[HSE06] Co₈FeAg (P2/c, no. 13), superlattice with 2/2 periodicity: N(E) within ~0.4 eV of E_F = 0.270 states/eV per atom, near-E_F spin polarization = -18.18 %, largest single-site spin moment (m_max) = 3.129 μ_B
[optB88-vdW] Pt₂NiGa (I4/mmm, no. 139): N(E) within ~0.4 eV of E_F = 1.000 states/eV per atom, near-E_F spin polarization = -20.14 %, largest single-site spin moment (m_max) = 0.266 μ_B